Simulation summary

According to PBEsol on HSE06 geometries, Ba on Zr's site in monoclinic ZrO2 (P21/c) (charge -1, spin 1/2, about C1 symmetry, nucleus: Zr with 7 O at 2.02 to 2.35 Å, 2.14 Å from the atom with the most spin) (remark: this charge is never the stable one; the isotropic part is numerically unsure by about 3 MHz; the isotropic part lacks core polarization) has a ⁹¹Zr isotropic hyperfine coupling constant of 1.97 MHz.